DFT results

Hf₂ZrSn₂Se₁₀ (No. 164), neutral Se on the Sn site, 45-atom cell, from the pure elements by r2SCAN+D3(BJ) → defect formation enthalpy ΔHf 1.95 eV
LaRu2Si2N (I4/mmm) by SCAN+rVV10 → DOS within ~0.4 eV of EF 0.325 states/eV per atom